Crystal & Case & Method & Remark & Result \\
\hline
amorphous Si3N4 with 4.3 NH2 and 4.3 NH per nm² & etch step (*N)3Si(NH2) + HF(g) + H2O(g) → (*N)3SiF + H2O(g) + NH3(g) (HF replacing NH2, with H2O as the proton's relay), at the Si that starts bonded to N at 1.73, N at 1.73, N at 1.79 and N at 1.79 Å, whose 1.73 Å bond breaks, 1.16 nm² cell & HSE06-D3(BJ)//r²SCAN+rVV10 & not checked against measurements; its edge-sharing tetrahedra may be unusually reactive; one patch of a glass that a learned potential made; one site of one small amorphous model; the surface is metastable, as it has a lower form & E_rxn (non-interacting products minus non-interacting reactants) -0.96 eV; adsorbed product complex energy with respect to the isolated reactants -1.98 eV; total desorption energy of the two gaseous products 1.02 eV \\
the reaction WO2Cl* → WOCl* + O* on W(110) & - & optB88-vdW//rev-vdW-DF2 & this method puts whole depositions too far uphill & ΔE_rxn (species adsorbed separately) -0.87 eV \\